DFT results

At the transition-state theory on optB88-vdW//r2SCAN+rVV10 level, the reaction [C2H3O2]* + HfCp2Me2 → Me* + [C2H3O2]Hf(C5H5)2Me* (HfCp2Me2 = bis(cyclopentadienyl)dimethylhafnium) at a full inhibitor layer of acetic acid (bound by AcOH → C2H3O2* + ½ H2; 7.6 per nm²), less one molecule per cell, on clean Ru(0001) (1.57 nm² cell, gas at 10 Pa) (remark: not checked against measurements; a product has no bond to the surface, and might desorb; an unconfirmed saddle; with estimated vibrations) shows a log10 of the reverse rate constant in s⁻¹ (250 °C) of -12.4. According to transition-state theory on rev-vdW-DF2//r2SCAN+rVV10, the reaction RuO4 → RuO3(Cl)* + O* (insertion of its Ru=O into the surface's bond to Cl, with what it took from the surface in brackets, in which further bonds part too) on Cu(100), with half a layer of Cl in fourfold hollows (c(2×2)) (1.01 nm² cell, gas at 10 Pa) (remark: this method missed its lab check on sticking probabilities; a higher saddle may lie on the way; other bonds change too; the saddle may be that of another motion) has a log10 of the reverse rate constant in s⁻¹ (250 °C) of 1.7. According to transition-state theory on r2SCAN+rVV10, the reaction [C6H6N]* + WCl5 → Cl* + [C6H6N]WCl4 at a full inhibitor layer of aniline (bound by aniline → C6H6N* + ½ H2; 4.5 per nm²) on bare TiN(100) (1.78 nm² cell, gas at 10 Pa) (remark: not checked against measurements; from a constrained structure, not a true saddle; in the adsorbed product the ligand only bridges to the surface; the top may be a constrained point on the way into the layer; with estimated vibrations) has a log10 of the reverse rate constant in s⁻¹ (400 °C) of -7.1. According to transition-state theory on optB88-vdW//r2SCAN+rVV10, the reaction Hf(MeCp)2Me2 → C14H19Hf* + H* (by C-H scission; Hf(MeCp)2Me2 = dimethylbis(methylcyclopentadienyl)hafnium) at a full inhibitor layer of acetylacetone (enol) (bound by Hacac → C5H7O2* + ½ H2; 2.7 per nm²) on clean W(110) (1.48 nm² cell, gas at 10 Pa) (remark: not checked against measurements; a product has no bond to the surface, and might desorb; with estimated vibrations) has a log10 of the reverse rate constant in s⁻¹ (250 °C) of 3.3. According to transition-state theory on rev-vdW-DF2//r2SCAN+rVV10, the reaction [C6H13S]* + MoCl5 → Cl* + [C6H13S]MoCl4* at a full inhibitor layer of hexanethiol (bound by HexSH → C6H13S* + ½ H2; 5.9 per nm²) on clean Mo(110) (1.54 nm² cell, gas at 10 Pa) (remark: not checked against measurements; each molecule is taken to wait as the bound ion; from a constrained structure, not a true saddle; the top may be a constrained point on the way into the layer; with estimated vibrations) has a log10 of the reverse rate constant in s⁻¹ (400 °C) of -6.0. At the transition-state theory on rev-vdW-DF2//r2SCAN+rVV10 level, the reaction HfCl4 → HfCl4 (which only trades Cl with the surface, and is left with no bond to it) on (0001) face of beta-Si₃N₄ with a mixed termination of 6.0 Cl and 6.0 NH per square nanometre (1.50 nm² cell, gas at 10 Pa) (remark: this method missed its lab check on sticking probabilities; a product has no bond to the surface, and might desorb) shows a log10 of the reverse rate constant in s⁻¹ (250 °C) of -3.3. At the transition-state theory on r2SCAN+rVV10 level, the reaction [C2H6N]* + MoCl5 → Cl* + [C2H6N]MoCl4 at a full inhibitor layer of (dimethylamino)trimethylsilane (bound by SiMe3(NMe2) + F* → C2H6N* + SiC3H9F; 2.5 per nm²) on amorphous HfO2 with 6.7 F per nm² (1.19 nm² cell, gas at 10 Pa) (remark: not checked against measurements; an unconfirmed saddle; in the adsorbed product the ligand only bridges to the surface; one patch of a glass that a learned potential made; other bonds change too; the slab has a lower form; with estimated vibrations) shows a log10 of the reverse rate constant in s⁻¹ (400 °C) of 3.4. At the transition-state theory on ωB97M-V//r2SCAN+rVV10 level, the reaction Ru(C5H5)* + H2 → RuH(C5H5)* + H* (with that H on an atom that held the fragment) on amorphous Ta₂O₅ (4.7 OH/nm²) after O-H* + RuCp2 → O-Ru(C₅H₅)* + CpH (1.27 nm² cell, gas at 10 Pa) (remark: not checked against measurements; one patch of a glass that a learned potential made; the slab has a lower form) shows a log10 of the reverse rate constant in s⁻¹ (250 °C) of 6.3.